Simulation summary

Q: What does r2SCAN give for Hf5Bi (P-62m)?
A: The density is 13.52 g/cc, the E<sub>hull</sub> (compound itself excluded from the hull) is 114 meV/atom, the cohesion energy is 5.67 eV per atom and the electronic density of states at the Fermi level N(E<sub>F</sub>) is 1.12 per eV per atom.

Task: estimate the r2SCAN result for MnS<sub>2</sub>Zn (P3m1, trigonal).
Answer: density 3.75 g/cc, E<sub>hull</sub> (compound itself excluded from the hull) 7 meV/atom and cohesion energy 3.70 eV per atom

Task: estimate the r2SCAN result for BaPb<sub>3</sub>Rh<sub>2</sub> (P6/mmm, hexagonal).
Answer: density 10.34 g/cc, E<sub>hull</sub> (compound itself excluded from the hull) 201 meV/atom, cohesion energy 3.77 eV per atom and electronic density of states at the Fermi level N(E<sub>F</sub>) 0.76 per eV per atom

Task: estimate the r2SCAN+rVV10 result for Cs2AgCrI6 (R-3m).
Answer: density 5.12 g/cc, E<sub>hull</sub> (compound itself excluded from the hull) 14 meV/atom and cohesion energy 2.76 eV per atom